First-principles data

Pb3HgSe2Te2 (R-3m, rhombohedral) was studied in GFN1-xTB (tight binding), where its V/N equals 27.2 Å³/atom.
Rh2CdAu3Zn6 (I4mm, tetragonal) was studied in vdW-DF-C09 (remark: doubtful: it includes the strain energy of another functional's geometry), where its formation energy equals -0.26 eV/atom.
Within WC, NaAlS2 (P-3m1, trigonal) is found to have a Voigt–Reuss–Hill shear modulus of 39.43 GPa, a Hill-averaged Young's modulus of 97.51 GPa, an elastic stiffness coefficient c11 of 139.7 GPa, an elastic stiffness coefficient c12 of 42.02 GPa and an elastic stiffness coefficient c13 of 20.71 GPa.
Within DFT-PBEsol, Hf4Ga2CN (P-3m1, trigonal) is found to have a V/N of 15.5 Å³/atom.